DFT results

## K3NaTh2O6 [C2/c], Ho on Na's site
DD-RSH-CAM results
remark: further charges may be stable; 4f levels left out
transition level above valence band (+2/+1): 6.28 eV
transition level below conduction band (+2/+1): 0.78 eV

## ZrCoP [Pnma], diffusion of interstitial Co, path: the easiest that leads in all three directions
r²SCAN on a learned potential's paths results
migration barrier in all three directions: 1.70 eV

## A15 V$_{3}$Al, (1 1 0)-oriented surface, terminated by 2 V, with V beneath and, on the other side, terminated by 2 Al, with 2 V beneath
DFT (r2SCAN) results
mean surface energy: 2.49 J/m²
mean tensile surface stress averaged over directions: 2.1 N/m

## Ti$_{6}$In$_{2}$N [P4/mmm], (0 0 1)-oriented surface, terminated by 2 Ti, with TiIn beneath
DFT (r2SCAN) results
work function: 4.00 eV

## zinc-blende ZnSe [F-43m]
DFT (r2SCAN) results
energy above hull: 0.0 meV/atom
cohesive energy: 2.85 eV/atom
density: 5.27 g/cm³
lab value: cohesive energy 2.58 eV per atom (heats of formation), density 5.27 g/cm³ (Irtran 4)

## wurtzite gallium nitride [P6$_{3}$mc], nearest-neighbor $\mathrm{S_{N}}$–$\mathrm{V_{Ga}}$ pair
DFT (r2SCAN) results
remark: S_N–v_Ga can rearrange into a lower defect
lowest energy found relative to the nearest pair (charge -2, 3.23 Å apart): 1.61 eV
lowest energy found relative to the nearest pair (charge -2, 3.73 Å apart): 1.80 eV
lowest energy found relative to the nearest pair (charge -2, 3.74 Å apart): 1.81 eV
lowest energy found relative to the nearest pair (charge -2, 4.54 Å apart): 1.83 eV

## In$_{2}$Ti$_{2}$O$_{7}$ [C2/m], $\mathrm{Mg_{In}}$ defect
r²SCAN with HSE06 band edges results
emission width at 300 K (electron capture at charge 0): 0.73 eV

## α-titanium nitride iodide, $\mathrm{Nb_{Ti}}$ defect
r²SCAN+rVV10 with HSE06 band edges results
transition level above valence band (+1/0): 0.54 eV
transition level below conduction band (+1/0): 0.01 eV

## CrVO4-type InPO4 [Cmcm], N on O's site, site 8g at 0.24 0.47 0.25
r²SCAN with HSE06 band edges results
emission width at 300 K (hole capture at charge -1): 0.73 eV

## GdTi$_{0.875}$V$_{0.125}$O$_{3}$ [Pnma], random substitutional alloy
hybrid DFT (HSE06) results
theoretical band gap: 1.35 eV

## MgTiCo4 [F-43m], (110) surface, ending in 2 Co over MgTiCo2
DFT (r2SCAN) results
work function: 3.98 eV

## gadolinium vanadate (GdVO$_{4}$) [I4$_{1}$/amd], (1 0 0)-oriented surface, O-terminated, with GdVO$_{2}$ beneath
DFT (r2SCAN) results
outer atoms move out from slab middle (O): -0.06 Å

## YSeF [P21/m], F vacancy, site 2e at 0.91 0.25 0.69, in the growth that favours it most
r²SCAN with HSE06 band edges results
formation energy with Fermi level at valence band top (charge +1): -2.78 eV
formation energy with Fermi level at valence band top (charge 0): 0.20 eV

## In$_{4}$As$_{3}$P [Pmm2], (0 1 0)-oriented surface, InP-terminated, with InAs beneath and, on the other side, InAs-terminated, with InAs and InAs beneath
r²SCAN+rVV10 results
mean surface energy: 0.75 J/m²
mean tensile surface stress averaged over directions: 0.4 N/m

## Ca$_{4}$GeN$_{4}$ [P2$_{1}$/c], (0 0 1)-oriented surface, Ca-terminated, with N beneath
DFT (r2SCAN) results
empty surface states below conduction bottom: 0.74 eV
tensile surface stress averaged over directions: 0.8 N/m

## NbCoRuRh [Pmmm]
DFT (r2SCAN) results
volume: 13.9 Å³/atom

## SnSb2Se5 [P1]
r²SCAN+rVV10 results
nearest neighbours (Sn–Se): 2.54 Å
nearest neighbours (Sb–Se): 2.56 Å

## Ga$_{4}$SnSb$_{2}$Se [I$\bar{4}$2m], (0 0 1)-oriented surface, terminated by a half layer of Ga, with 2 Sb beneath, from the bulk band edges
hybrid DFT (HSE06) results
electron affinity: 3.95 eV

## Ga$_{4}$Se$_{3}$S [P6$_{3}$mc], $\mathrm{V_{S}}$ defect
hybrid DFT (HSE06) results
transition level above valence band (0/-1): 1.29 eV
transition level below conduction band (0/-1): 0.69 eV
transition level above valence band (-1/-2): 1.38 eV
transition level below conduction band (-1/-2): 0.60 eV

## LiVS2 [P-3m1], (0001) surface, ending in half a plane of Li over S
DFT (r2SCAN) results
moment within spheres of topmost atoms (V): 1.62 μB

## Sc$_{3}$Ni$_{2}$RhSn$_{3}$ [P$\bar{6}$2m], (11$\bar{2}$1)-oriented surface, Rh-terminated, with Sn beneath
DFT (r2SCAN) results
work function: 4.41 eV

## Mg(OH)F [Pnma], (100) surface, ending in O over H, from the bulk band edges
hybrid DFT (HSE06) results
electron affinity: 0.57 eV

## Ge$_{2}$AsTe$_{4}$ [C2/m], (0 0 1)-oriented surface, Ge-terminated, with Te beneath and, on the other side, Te-terminated, with As beneath
r²SCAN+rVV10 results
mean surface energy: 0.33 J/m²
mean tensile surface stress averaged over directions: 0.5 N/m

## strontium gallium tantalate (Sr$_{2}$GaTaO$_{6}$) [I4/m]
DFT (r2SCAN) results
energy of formation: -3.05 eV/atom

## BaAl$_{4}$O$_{7}$ [Pnma], $\mathrm{Ba_{i}}$ defect
r²SCAN with HSE06 band edges results
remark: further charges may be stable
unpaired electrons (charge +2): 0.00
unpaired electrons (charge +1): 1

## CuGaTeS [Cc], $\mathrm{S_{Te}}$ defect, in the growth that favours it most
r²SCAN with HSE06 band edges results
formation energy with Fermi level in mid gap: 0.20 eV

## CdZn$_{4}$Te$_{4}$Se [Imm2], (0 1 0)-oriented surface, Te-terminated, with Zn and Zn beneath, from the bulk band edges
r²SCAN+rVV10 results
ionization energy: 5.45 eV

## chalcopyrite cadmium tin arsenide, (0 0 1)-oriented surface, terminated by a half layer of As, with CdSn beneath
r²SCAN+rVV10 results
outer atoms move out from slab middle (As): 0.09 Å

## CaY2S4 [Pnma], Mg on Y's site, site 4c at 0.39 0.25 0.92
r²SCAN with HSE06 band edges results
remark: further charges may be stable
emission width at 300 K (electron capture at charge 0): 0.51 eV

## zinc-blende boron nitride, diffusion of interstitial Cr, net charge 0
hybrid DFT (HSE06) results
remark: At the highest saddle the closed shell isn't the lowest electronic state
migration barrier (in all three dimensions): 4.14 eV

## monoclinic hafnium oxide, nearest-neighbor $\mathrm{Si_{Hf}}$–$\mathrm{W_{Hf}}$ pair
hybrid DFT (HSE06) results
remark: some electrons of Si_Hf(-2) may be the host's own
binding energy (positive if they attract) (Si_Hf(-2) + W_Hf(-1) + e⁻ → Si_Hf–W_Hf(-4)): -0.43 eV

## monoclinic zirconia, nearest-neighbor $\mathrm{Ge_{Zr}}$–$\mathrm{La_{Zr}}$ pair
hybrid DFT (HSE06) results
remark: shallow levels aren't counted
highest stable charge: 2 e
lowest stable charge: -3 e